DFT results

* bulk self-diffusion of ruthenium: RPBE (remark: the same calculation in r2SCAN missed its lab check) formation energy of the Ru vacancy 2.72 eV, formation energy of the Ru self-interstitial 8.12 eV